Calculated properties

Compound & Space group & System & Method & Result \\
\hline
La$_3$Ge$_7$ & Cmmm & - & r2SCAN & mean Bader charge (La) 1.42 e; mean Bader charge (Ge) -0.61 e \\
CrFe$_2$Zn & Cmmm & - & r2SCAN & electrons per atom (filled shells, Cr 3d) 5.2; band centre from the Fermi level (filled shells, Cr 3d) -2.17 eV; electrons per atom (filled shells, Fe 3d) 6.8; band centre from the Fermi level (filled shells, Fe 3d) -2.65 eV; electrons per atom (filled shells, Zn 3d) 10; band centre from the Fermi level (filled shells, Zn 3d) -7.76 eV \\
BaSrAu$_4$ & Immm & - & r2SCAN & volume 26.9 Å³/atom \\
Zr2NiAs2 & P63/mmc & - & r2SCAN & interband ε2 (3 eV) 15; interband ε2 (5 eV) 11 \\
MnCo$_3$Ge$_2$ & P$\bar{3}$m1 & - & HSE06 & theoretical band gap 0.00 eV \\
Hf2RhAu6 & C2/m & - & r2SCAN & electrons per atom (filled shells, Hf 5d) 3.0; band centre from the Fermi level (filled shells, Hf 5d) -3.56 eV; electrons per atom (filled shells, Rh 4d) 8.5; band centre from the Fermi level (filled shells, Rh 4d) -2.85 eV; electrons per atom (filled shells, Au 5d) 9.6; band centre from the Fermi level (filled shells, Au 5d) -5.11 eV \\
Th$_2$Al$_2$C$_3$ & Pnnm & - & r2SCAN & permittivity at 633 nm (ε1) 16; permittivity at 633 nm (ε2) 18 \\
SrAgO$_2$ & P4/mmm & - & r2SCAN & elastic constant (C11) 277 GPa; elastic constant (C12) 114 GPa; elastic constant (C13) 28.6 GPa; elastic constant (C33) 141 GPa; elastic constant (C44) 27.3 GPa; elastic constant (C66) 77.0 GPa \\
C$_{10}$H$_{10}$Cl$_6$N$_2$O$_2$U & P$\bar{1}$ & - & r²SCAN+rVV10 & bulk modulus 14 GPa \\
Hf$_5$Si$_3$ & P6$_3$/mcm & - & r2SCAN & states at the Fermi level 0.36 per eV per atom \\
Fe8Al2Si & C2/m & - & r2SCAN & magnetisation 1.74 T; spin polarisation at Fermi level -37 % \\
Zr$_6$RuSe$_2$ & P$\bar{6}$2m & Ru-99 Moessbauer spectrometry & r2SCAN & isomer shift against Ru metal (Ru) 0.29 mm/s; quadrupole coupling (Ru) 1.27 mm/s; field gradient Vzz (Ru) 16.3 ×10²¹ V/m²; field gradient's asymmetry (Ru) 0.00 \\
Hf$_2$Pt$_2$AlSb & I$\bar{4}$2d & - & r²SCAN shifted to the HSE06 gap & refractive index at long wavelengths 3.83; electronic permittivity 14.7; refractive index at 589 nm 4.94; birefringence at long wavelengths 0.022; birefringence at 589 nm 0.011; onset of direct absorption at 1 per μm 1.68 eV \\
LiTl$_2$AgTe$_2$ & Ibam & - & r²SCAN+SOC & valence spin splitting 0.00 meV; valence spin splitting coefficient α 0.00 eV Å; conduction spin splitting 0.00 meV; conduction spin splitting coefficient α 0.00 eV Å \\
CuPdGaO$_4$ & Imma & - & r2SCAN & hole mass (along c) 2.7 m_e; hole mass (along a) 3.0 m_e; hole mass (along b) 5.7 m_e \\
C$_6$H$_6$AgNO$_4$ & P2$_1$/c & - & r²SCAN+rVV10 shifted to the HSE06 gap & refractive index at long wavelengths 1.88; electronic permittivity 3.52; refractive index at 589 nm 1.95; birefringence at long wavelengths 0.476; birefringence at 589 nm 0.562; Abbe number 15 \\